DFT results

With DFT (r2SCAN), we obtain for amorphous HfO2-La2O3-Ta2O5-SiO2 (21.5 mol% La2O3, 17.4 mol% Ta2O5 and 9.7 mol% SiO2, balance HfO2) (remark: a learned potential made the glass) a total dielectric constant (electronic + ionic) of 18.6.

With r2SCAN with HSE06's shift, we obtain for amorphous GeO2-BaO (45 mol% BaO, balance GeO2) (remark: a learned potential made the glass) a theoretical Tauc gap of 4.60 eV and a refractive index at 633 nm of 1.781.

Calculations on amorphous Si40Al31Ti19B10 oxide with r2SCAN+rVV10 (remark: a learned potential made the glass) yield a mass density (ρ) of 2.721 g/cc, a Young's modulus E of 82.0 GPa, an average cation coordination number of 4.18, an average distance between bonded atoms of 1.715 angstrom and an energy of formation of -3.03 eV per atom.

With r2SCAN+rVV10, we obtain for amorphous Se60Te34Ge6 (remark: a learned potential made the glass) a mass density (ρ) of 4.824 g/cc, a Young's modulus E of 14.4 GPa, a ⟨CN⟩ of 2.21, an average distance between bonded atoms of 2.523 angstrom and an energy of formation of 0.0487 eV per atom.

Calculations on amorphous GeO2-doped ZnO (22 mol% GeO2) with r2SCAN with HSE06's shift (remark: a learned potential made the glass) yield a refractive index at 633 nm of 1.957.

With DFT (r2SCAN), we obtain for amorphous Se58Sb42 (remark: a learned potential made the glass) a total dielectric constant (electronic + ionic) of 28.9.

With DFT (r2SCAN), we obtain for amorphous Sn63Al32Zn5 oxide (remark: a learned potential made the glass) a total dielectric constant (electronic + ionic) of 13.5.

Calculations on amorphous S49Sb37Ge14 with r2SCAN with HSE06's shift (remark: a learned potential made the glass; this method failed a lab check: Tauc gap, between like materials) yield a theoretical Tauc gap of 1.01 eV.

Calculations on amorphous Y2O3-SrO-La2O3 (42.5 mol% SrO and 11 mol% La2O3, balance Y2O3) with DFT (r2SCAN) (remark: a learned potential made the glass) yield a total dielectric constant (electronic + ionic) of 17.1.

With DFT (r2SCAN), we obtain for amorphous Ta2O5-Al2O3-MgO-SiO2 (25 mol% Ta2O5, 25 mol% SiO2 and 22.1 mol% Al2O3, balance MgO) (remark: a learned potential made the glass) a ΔEf of -2.997 eV per atom.

Calculations on amorphous Te48.4As27Ge14Se10.6 with r2SCAN+D3 (remark: a learned potential made the glass) yield a ΔEf of 0.0589 eV per atom.

Calculations on amorphous Si0.83Mg0.17O0.73N0.73 with r2SCAN with HSE06's shift (remark: a learned potential made the glass) yield a theoretical Tauc gap of 4.86 eV and a refractive index at 633 nm of 1.769.

Calculations on amorphous Ta68B32 with DFT (r2SCAN) (remark: a learned potential made the glass) yield a mass density (ρ) of 14.55 g/cc, a ⟨CN⟩ of 11.8, an average distance between bonded atoms of 2.726 angstrom and an energy of formation of -0.219 eV per atom.

With r2SCAN with HSE06's shift, we obtain for amorphous Te44As29Ge27 (remark: a learned potential made the glass) a refractive index at 1550 nm of 4.349.

With r2SCAN+rVV10, we obtain for amorphous Al0.95La0.05O0.6N0.6 (remark: a learned potential made the glass) a mass density (ρ) of 3.378 g/cc, a Young's modulus E of 196 GPa, an average cation coordination number of 4.34, an average distance between bonded atoms of 1.909 angstrom and an energy of formation of -2.25 eV per atom.

Calculations on amorphous In2O3-SnO2-Al2O3-ZrO2 (27 mol% In2O3, 24.1 mol% ZrO2 and 14.9 mol% Al2O3, balance SnO2) with r2SCAN with HSE06's shift (remark: a learned potential made the glass) yield a theoretical Tauc gap of 3.27 eV and a refractive index at 633 nm of 2.014.

Calculations on amorphous B2O3-doped SiO2 (11.1 mol% B2O3) with r2SCAN with HSE06's shift (remark: a learned potential made the glass) yield a theoretical Tauc gap of 8.20 eV and a refractive index at 633 nm of 1.464.

Calculations on amorphous Si0.46C0.54 (2.572 g/cc) with r2SCAN+rVV10 (remark: a learned potential made the glass) yield a Young's modulus E of 246 GPa, an average distance between bonded atoms of 1.911 angstrom, an energy of formation of 0.283 eV per atom and a calculated pressure of -13 GPa.

With r2SCAN with HSE06's shift, we obtain for amorphous Nb2O5-doped HfO2 (13.6 mol% Nb2O5) (remark: a learned potential made the glass) a theoretical Tauc gap of 4.44 eV and a refractive index at 633 nm of 2.126.

With DFT (r2SCAN), we obtain for amorphous HfO2-Sc2O3-TiO2 (16.3 mol% TiO2 and 8.7 mol% Sc2O3, balance HfO2) (remark: a learned potential made the glass) a total dielectric constant (electronic + ionic) of 19.9.

Calculations on amorphous Ge48Se38Te14 with DFT (r2SCAN) (remark: a learned potential made the glass) yield a total dielectric constant (electronic + ionic) of 23.8.

Calculations on amorphous SiO2-Na2O-ZrO2-TiO2 (14.9 mol% Na2O, 13.8 mol% ZrO2 and 10.3 mol% TiO2, balance SiO2) with r2SCAN with HSE06's shift (remark: a learned potential made the glass) yield a theoretical Tauc gap of 4.80 eV and a refractive index at 633 nm of 1.635.

With r2SCAN with HSE06's shift, we obtain for amorphous Si0.77B0.12Al0.11O0.9N0.65 (remark: a learned potential made the glass) a theoretical Tauc gap of 5.24 eV and a refractive index at 633 nm of 1.749.

With r2SCAN+rVV10, we obtain for amorphous Al88La12 oxide (remark: a learned potential made the glass) a mass density (ρ) of 3.650 g/cc, a Young's modulus E of 133 GPa, an average cation coordination number of 4.83, an average distance between bonded atoms of 1.930 angstrom and an energy of formation of -3.30 eV per atom.